Calculated properties

With a mean-field microkinetic model on r²SCAN+rVV10//rev-vdW-DF2 (worse than guessing on published processes), we obtain for thermal ALD of Co on Co(0001) from Co(Me-amd)2, then AlH3(N(CH3)3) (doses: 10 Pa for 2 s then 100 Pa for 10 s, with 5 s purges, Me-amd: N,N'-dimethylacetamidinate) (remark: this model missed its lab check; the model has no sink for the precursor's carbon, so any that stays limits growth; the precursor may be bound too weakly, as this method favours another spin; saturation is unsure, as dense layers rebuild the surface; the cycles deposit an excess of the co-reactant's metal, with solid AlN favoured; the co-reactant alone keeps depositing its own metal) a net growth per cycle (GPC) of Co at 200 °C of 0.00 atoms/nm² and a net growth per cycle (GPC) of Co at 300 °C of 0.00 atoms/nm².
Calculations on the thermal ALD process for CoSi₂ with Co(CO)₃(NO) as the first precursor and Si₃H₈ as the second reactant on Co- and Si-co-terminated CoSi₂(110) (doses: 10 Pa for 2 s then 100 Pa for 10 s, with 5 s purges) with a mean-field microkinetic model on RPBE//rev-vdW-DF2 (worse than guessing on published processes) (remark: this model missed its lab check; the model has no sink for the precursor's carbon, so any that stays limits growth; saturation is unsure, as dense layers rebuild the surface; no growth of CoSi2, with solid Si3N4 favoured; that may be false, as this functional puts deposition too far uphill; not yet steady) yield a net growth per cycle (GPC) of Co at 100 °C of 0.00 atoms/nm² and a net growth per cycle (GPC) of Si at 100 °C of 0.0092 atoms/nm².
Calculations on plasma-free ALD of CoSi on Co/Si-terminated CoSi(100) using bis(cyclopentadienyl)cobalt followed by Si₂Cl₆ and then H₂ (doses: 10 Pa for 2 s then 100 Pa for 10 s then 100 Pa for 10 s, with 5 s purges) with a mean-field microkinetic model on RPBE//rev-vdW-DF2 (worse than guessing on published processes) (remark: this model missed its lab check; growth from the precursor alone may be false; the model has no sink for the precursor's carbon, so any that stays limits growth; some by-products' volatility is assumed; no growth of CoSi; that may be false, as this functional puts deposition too far uphill) yield a net growth per cycle (GPC) of Co at 400 °C of 0.061 atoms/nm² and a net growth per cycle (GPC) of Si at 400 °C of 0.060 atoms/nm².